DFT results

Formula	Space group	Functional	n-side electron DOS mass [mₑ]	Calculated Eg^dir − Eg [eV]
SiO2 (silica)	I-42d	HSE06 with spin-orbit coupling	0.54	0.00